First-principles data

1. HfSSe [Cm], two-dimensional (2D) nanosheet, 1 layer: HSE06@PBE calculated direct band gap 1.709 eV
2. Ni2B (100) [I4/mcm], 9.9 Å film: PBE work function 4.38 eV
3. LiErO2 (001) [I41/amd], 7.8 Å film: PBE ionisation energy 3.99 eV
4. ordered Hg0.5Zn0.5Se0.5Te0.5 (11-20) [P3m1], 8.6 Å film: r2SCAN ionisation energy 5.68 eV